The reaction O-H* + Ru(acac)2(CO)2 → O-Ru(acac)(CO)2* + Hacac (Ru(acac)2(CO)2 = bis(acetylacetonato)dicarbonylruthenium) at a full inhibitor layer of (dimethylamino)trimethylsilane (bound by SiMe3(NMe2) + H* → SiC3H9* + C2H7N; 0.7 per nm²) on methylated amorphous SiO2 (a model of SiOCH), with 2.8 Si-CH3 and 1.4 OH per nm² (1.45 nm² cell) was studied in optB88-vdW//r2SCAN+rVV10 (remark: not checked against measurements; from a constrained structure, not a true saddle; one patch of a glass that a learned potential made; the slab may have a lower form; the top may be a constrained point on the way into the layer), where its transition-state energy referenced to the reactants at infinite separation equals 0.95 eV and its ΔE_TS, inhibited minus uninhibited surface, each at its best site equals 0.99 eV.

the gas-phase dissociation AlMe(NH2) → Al(NH2) + CH3 was studied in B2GP-PLYP-D3(BJ)//ωB97X-D3(BJ) (remark: not checked against measurements), where its BDE at 0 K equals 1.64 eV.

A surface F atom (bonded to 2 Hf; 1.6 Å below the surface's top heavy atom; one of 7 alike) of am-HfO2 with a surface F concentration of 6.7 at./nm² was studied in r2SCAN+rVV10 (remark: one small patch, and a learned potential made the glass; the surface is metastable, as it has a lower form), where its smallest bond length d(F–Hf) equals 2.09 Å and its length of the longest fluorine–hafnium bond equals 2.16 Å.

A free-standing 0.47 nm diameter [100] nanowire of Au in Fm-3m (4 atoms per repeat, 300 K, current along the wire) was studied in RPBE on rescaled r2SCAN geometries (remark: not checked against measurements), where its G_ball equals 3.00 G₀, its G_ballistic/A equals 1.32 ×10¹⁵ S/m², its ballistic conductance per area normalized to the bulk value equals 1.57 and its conductivity normalised by its bulk value at the same constant τ equals 0.990.

MoI3(ads) → MoI2(ads) + I(ads) on the Mo(111) surface was studied in harmonic transition-state theory on rev-vdW-DF2 (remark: this method missed its lab check on barriers), where its log10 of the forward rate constant in s⁻¹ at 200 °C equals 8.7, its log10 of the forward rate constant in s⁻¹ at 300 °C equals 9.3, its log10 of the forward rate constant in s⁻¹ at 400 °C equals 9.7 and its log10 of the site-normalized backward rate constant in s⁻¹ at unit coverages, 300 °C equals 9.3.

the gas-phase silylation reaction SiH2Cl2 + Si2Cl6 → SiH2ClSiCl3 + SiCl4 was studied in transition-state theory with Eckart tunneling on PW6B95-D3(BJ)//ωB97X-D3(BJ) (remark: not checked against measurements), where its log₁₀ of the rate coefficient in cm³ molecule⁻¹ s⁻¹ at 100 °C in the high-pressure limit equals -49.9, its log₁₀ of the rate coefficient in cm³ molecule⁻¹ s⁻¹ at 200 °C in the high-pressure limit equals -42.6, its log₁₀ of the rate coefficient in cm³ molecule⁻¹ s⁻¹ at 300 °C in the high-pressure limit equals -37.7 and its log₁₀ of the rate coefficient in cm³ molecule⁻¹ s⁻¹ at 400 °C in the high-pressure limit equals -34.3.

Within PBEsol on r2SCAN+rVV10 geometries, a free-standing fluorite (Fm-3m) CeO2(110) slab with 8 cation layers (42 Å² surface cell, 2 HF added to each of the top and bottom faces) (remark: not checked against measurements) is found to have a surface energy σ (mean of both faces, relative to the crystal and free HF at 0 K) of -0.02 J/m2, an energy relative to the bulk cubic (fluorite, Fm-3m) phase and free HF at 0 K of -6.4 meV per cation and a total-energy change on adsorption per HF added to the pristine slab (negative if stabilizing) of -1.526 eV.

An O atom (bonded to 1 In, 1 Ga and 1 Zn; 3.94 Å from the defect) at interstitial H (charge -1; as a hydroxyl; nearest metals Zn at 2.6 Å, Zn at 2.7 Å, In at 2.7 Å, In at 2.9 Å and Zn at 3.4 Å) in InGaZnO4 (amorphous) was studied in r2SCAN (remark: not checked against measurements; a learned potential made the glass; it may ionize in a larger cell; metals trap two of the electrons, and in HSE06 such forms are almost never as stable as charge +1; without the cell's charged background, about 0.2 eV higher per unit of positive charge; with the core hole its sign may differ), where its initial-state O 1s core-level binding energy shift relative to the O average in the defect-free film equals -0.82 eV and its O 1s binding energy shift without final-state effects, relative to the same atom in the absence of the defect equals -0.08 eV.